DFT results

InGaZnO<sub>4</sub> (amorphous, quench rate = 270 K/ps), Ga atom (bonded to 4 O; 3.26 Å from the defect) at an O vacancy (charge +2; the missing O was bonded to 1 In and 3 Zn; nearest metals Zn at 1.9 Å, Zn at 2.1 Å, In at 2.6 Å, Zn at 2.9 Å and Ga at 3.3 Å) by HSE06 on r2SCAN geometries (remark: such values missed their lab check; a learned potential made the glass; includes a lasting rearrangement of the glass; the sign means little, as η is near 1) -> gallium-71 quadrupolar coupling C_Q -16.4 MHz
amorphous SiO<sub>2</sub> network, one N2 molecule, static, min.-energy site, 1 cell, d(center–nearest atom) = 3.4 Å in pristine glass, min. contact d(N···O) = 3.27 Å by r2SCAN+rVV10 (remark: a learned potential made the glass) -> highest harmonic eigenfrequency of the guest with the glass immobilised 2490 cm^-1, 2nd highest harmonic normal-mode frequency of the gas species with the glass network fixed 80 cm^-1, guest harm. vib. freq. (3rd highest, glass fixed) 60 cm^-1, 4th largest harmonic wavenumber of the guest species with the host immobilized 50 cm^-1, 5th largest harmonic wavenumber of the guest species with the host immobilized 40 cm^-1